First-principles data

r2SCAN run on oxygen-vacancy–hydrogen complex near the interface of m-HfO2(001) grown on a-SiO2, 1.5 Å into the monoclinic HfO2 from interface 1 (remark: one site in one model; the defect moves or rebonds away from this site; the passivant doesn't stay bonded at the defect; its depth differs with its charge; not checked against measurements) finished: binding energy (positive if bound) relative to interstitial H 4.7 Å into the monoclinic HfO2 (Fermi level at the VBM of monoclinic HfO2) = 0.10 eV, binding energy (positive if bound) relative to interstitial H 4.7 Å into the monoclinic HfO2 (Fermi level at mid-gap of monoclinic HfO2) = 0.10 eV
PBE0-D3(BJ)//ωB97X-D3(BJ) run on reactant complex of the gas-phase protolysis Al(CH3CH(CH3)O)(CH3)2 + HBr → Al(CH3)2Br + CH3CH(CH3)OH, singlet (remark: not checked against measurements) finished: enthalpy at 298 K with respect to the infinitely separated reactants = -36.4 kJ mol⁻¹